1. ZrCl4 adsorbed on Si(110), with one H on each top Si atom, coverage 0.80 per nm², intact: r2SCAN+rVV10 d_min(Zr_ads···H_surf), nonbonded 3.03 Å, largest change in Zr-Cl bond length on adsorption 0.006 Å